With DFT (PBEsol), we obtain for In₆GaAs₃Sb₄ (Cm) (at 4 GPa) a lowest optical phonon at the zone centre (negative if imaginary) of 23.27 cm⁻¹.

Calculations on VTaNbC₃ (P4mm) with HSE06 hybrid DFT yield a density of states within about 0.4 eV of the Fermi level of 0.324 states/eV per atom.

Calculations on chalcopyrite copper aluminum telluride ((001)-plane biaxial strain: -1.6%) with PBEsol+D3 yield a calculated band gap of 1.42 eV. As measured, unstrained CuAlTe2 (chalcopyrite, I-42d) has a band gap of 2.06 eV (300 K).

With GFN1-xTB (tight binding), we obtain for B4P3N (Imm2) a lowest optical phonon at the zone centre (negative if imaginary) of -197.0 cm⁻¹.

With PET-OMat-S (machine-learned potential), we obtain for V₃Cr₅ (P4/mmm) a bulk modulus of 215 GPa.

With PET-OMat-S (machine-learned potential), we obtain for Sc₂CH₂ (P3̄m1) ((0001)-plane biaxial strain: +1%) a lowest optical phonon at the zone centre (negative if imaginary) of 197.3 cm⁻¹.

Calculations on SrGeP₂O₈ (C2/m) with r2SCAN meta-GGA (remark: without LO-TO splitting) yield a top optical phonon of 1208 cm⁻¹.

With HSE06 hybrid DFT, we obtain for tantalum monoxide (P4/nmm) (+2.4% axial strain along [001] at fixed cross-section) a density of states within about 0.2 eV of the Fermi level of 0.542 states/eV per atom and a mean Fermi velocity of 4.374 10⁵ m/s.

Calculations on CdGaAsS (R3m) with HSE06 hybrid DFT yield a calculated band gap of 1.41 eV.

With DFT (PBEsol), we obtain for MgInAlO₄ (R3m) (uniaxial strain ∥ [0001]: +3%) an energy relative to the unstrained cell of 5.920 meV/atom and a uniaxial stress, positive in tension of 5.846 GPa.

With HSEsol, we obtain for Mg₂AgZn₂Hg (C2/m) a volume of 18.0 Å³ per atom.

With MS-B86bl, we obtain for CsLuSSe (R3m) an energy of formation of -1.71 eV per atom.

Calculations on InGa2Al (P4/mmm) with r2SCAN meta-GGA yield a volume of 19.5 Å³ per atom.

Calculations on SrPdRhGe₂ (I4̄m2) with HSE06 hybrid DFT yield an energy of formation of -0.81 eV per atom.

With optB88-vdW, we obtain for NbVC (I4̄2d) a density of states within about 0.4 eV of the Fermi level of 0.689 states/eV per atom.

Calculations on Hf₂W₃Mn (R3̄m) with SCAN yield a volume of 16.6 Å³ per atom.

Calculations on MgCd2ZnTe4 (Cm) with r2SCAN meta-GGA yield a mean electron mass of 0.13 electron masses.

Calculations on MoPdNi₄ (F4̄3m) with PET-OMat-S (machine-learned potential) yield a volume of 12.1 Å³ per atom.

Calculations on VCu₃ (Pm3̄m) with DFT (PBEsol) yield a density of states within about 0.2 eV of the Fermi level of 0.666 states/eV per atom, a mean Fermi velocity of 3.540 10⁵ m/s, a spin polarisation near the Fermi level of -13.52 % and a largest spin moment on one atom of 2.084 μB.

With DFT (PBEsol), we obtain for LiPbCl₃ (Pm) a volume of 28.5 Å³ per atom.

With PBEsol+SOC, we obtain for YHfZr₂ (P4/mmm) a density of states within about 0.2 eV of the Fermi level of 1.514 states/eV per atom and a mean Fermi velocity of 3.583 10⁵ m/s.

With PBE0, we obtain for Sr4Au4As3P (Imm2) (-0.5% biaxial strain in the (001) plane) a calculated band gap of 1.28 eV.

Calculations on Pd₃Se₂ (R32) (at 10 GPa) with r2SCAN meta-GGA (remark: without LO-TO splitting) yield a top optical phonon of 253 cm⁻¹.

With MS-B86bl, we obtain for MgZnAl (I4mm) a density of states within about 0.2 eV of the Fermi level of 0.317 states/eV per atom and a mean Fermi velocity of 12.05 10⁵ m/s.